Calculated properties

DFT-r2SCAN predicts that intermetallic Ca2Au2Sn (#127) has a Fermi-level density of states of 0.35 per eV per atom.
DFT-r2SCAN gives intermetallic Fe2RhPd (#123) a magnetic moment at the Fe site of 3.38 Bohr magnetons, a magnetic moment at the Rh site of 0.98 Bohr magnetons and a magnetic moment at the Pd site of 0.42 Bohr magnetons.